Cl-precovered Ru(0001) (5.9 Cl per nm²) with adsorbed HCHO, lateral cell area: 1.02 nm² by RPBE//rev-vdW-DF2 (remark: the same calculation in rev-vdW-DF2 missed its lab check on clean surfaces) → Ead (negative = bound) 0.03 eV, shift in adsorption energy vs. the clean surface (positive if weaker) 0.62 eV
Al-precovered Mo(110) (14.3 Al per nm²) with adsorbed MoO2F2, lateral cell area: 1.12 nm² by RPBE//rev-vdW-DF2 (remark: the same calculation in rev-vdW-DF2 missed its lab check on clean surfaces; an adsorbed state may be short-lived; it may split as it lands) → Ead (negative = bound) -1.82 eV, shift in adsorption energy vs. the clean surface (positive if weaker) 0.69 eV
Ru(Me-amd)2(CO)2 adsorbed on Al-terminated RuAl(100) precovered with 22.3 Ru per nm², 1.61 nm² cell, Me-amd: N,N'-dimethylacetamidinate by r2SCAN+rVV10//rev-vdW-DF2 (remark: the same calculation in rev-vdW-DF2 missed its lab check on clean surfaces; may include the slab's own magnetism; an adsorbed state may be short-lived; the search may have missed a lower arrangement of the layer) → Ead (negative = bound) -6.92 eV
XeF2 adsorbed on Si(100)-(2×1), with one NH2 and one H on each dimer, and every NH2 on the same side of the row, coverage 0.85 per nm², intact by ωB97M-V//r2SCAN+rVV10 (remark: not checked against measurements; at best metastable, as a reacted form is lower in r2SCAN+rVV10) → energy of adsorption, negative when adsorption is favorable -0.33 eV